r²SCAN gives CsPd3Pb5(0001) (P6/mmm, No. 191) (same orientation, cut at a different position) a surface energy per unit area of 0.25 J m⁻².
r²SCAN gives CaRhSi3(1 0 1) (I4mm, No. 107) a surface energy per unit area of 1.18 J m⁻².
PBE gives La7Ac2In3N3(0 1 0) (Cmmm, No. 65) a surface energy per unit area of 0.84 J m⁻².
PBE gives ThAuSi(20-21) (P-6m2, No. 187) a surface energy per unit area of 1.38 J m⁻².
r2SCAN+rVV10 predicts that the (331) surface of Li2PtPb (F-43m) has a surface energy per unit area of 0.92 J m⁻².
r²SCAN predicts that face-centered cubic Ac(2 1 1) has a surface energy per unit area of 0.70 J m⁻².
r²SCAN predicts that LaNiH4(1 1 1) (Cmcm, No. 63) (treated as non-magnetic) has a surface energy per unit area of 0.78 J m⁻².
r2SCAN+rVV10 predicts that the (112) surface of TaAs (I41md) has a surface energy per unit area of 2.30 J m⁻².
vdW-DF3-opt2 predicts that the (11-1) surface of TlBiCl6 (C2/m) (remark: perhaps lowered by a distortion) has a surface energy per unit area of 0.22 J m⁻².
r²SCAN gives Zr3Mo2Ga3B(11-21) (P63/mcm, No. 193) a surface energy per unit area of 2.36 J m⁻².
r²SCAN predicts that PtAl12(1 5 1) (Cmmm, No. 65) has a surface energy per unit area of 1.07 J m⁻².
r²SCAN predicts that AcRhAlSi2(1 1 2) (I4mm, No. 107) has a surface energy per unit area of 1.25 J m⁻².